DFT results

PBE+D4 predicts that a (100) thin film of ordered In0.5Ga0.5As (about 12 Å thick ({11-20} on the underlying hexagonal axes), with Sb for the outermost As) has a VBM depth below vacuum of 4.85 eV. LDA gives the (111) facet of antifluorite K2Se (12.9 Å film) a VBM depth below vacuum of 3.61 eV.